Sr2TiSnO6 (Fm-3m)
functional: r2SCAN
mean Sr Bader volume: 16.1 Å³
mean Ti Bader volume: 6.6 Å³
mean Sn Bader volume: 9.2 Å³
mean O Bader volume: 13.1 Å³

CoCu2Al7 (P4/mnc)
functional: r2SCAN
mean Co Bader volume: 32.9 Å³
mean Cu Bader volume: 19.9 Å³
mean Al Bader volume: 10.0 Å³

Tl3La2TbS6 (C2/m)
functional: r²SCAN+rVV10
mean Tl Bader volume: 30.8 Å³
mean La Bader volume: 21.2 Å³
mean Tb Bader volume: 16.4 Å³
mean S Bader volume: 30.5 Å³

Ba6Bi2P (P21/c)
functional: r²SCAN+rVV10
mean Ba Bader volume: 41.0 Å³
mean Bi Bader volume: 64.4 Å³
mean P Bader volume: 39.5 Å³

SrBi3 (Immm)
functional: r²SCAN+rVV10
mean Sr Bader volume: 20.5 Å³
mean Bi Bader volume: 36.2 Å³

Na3Y3PaSe8 (R-3m)
functional: r²SCAN+rVV10
mean Na Bader volume: 9.6 Å³
mean Y Bader volume: 15.2 Å³
mean Pa Bader volume: 21.0 Å³
mean Se Bader volume: 38.5 Å³

bismuth metasilicate (Bi2SiO5) (C2/c)
functional: r2SCAN
mean Bi Bader volume: 18.4 Å³
mean Si Bader volume: 2.9 Å³
mean O Bader volume: 15.6 Å³

MgHfRh2 (P4/mmm)
functional: r2SCAN
mean Mg Bader volume: 5.4 Å³
mean Hf Bader volume: 12.5 Å³
mean Rh Bader volume: 23.1 Å³

C15H9F5N2O2 (P-1)
functional: r²SCAN+rVV10
mean C Bader volume: 8.6 Å³
mean H Bader volume: 5.3 Å³
mean O Bader volume: 17.2 Å³
mean N Bader volume: 13.5 Å³
mean F Bader volume: 14.8 Å³

Y4Ru3 (I-43m)
functional: r2SCAN
mean Y Bader volume: 16.5 Å³
mean Ru Bader volume: 28.8 Å³

Ru3Ge7 (Im-3m)
functional: r2SCAN
mean Ru Bader volume: 16.7 Å³
mean Ge Bader volume: 16.2 Å³

Sc4CoIn3 (P4/mmm)
functional: r2SCAN
mean Sc Bader volume: 12.9 Å³
mean Co Bader volume: 22.7 Å³
mean In Bader volume: 30.5 Å³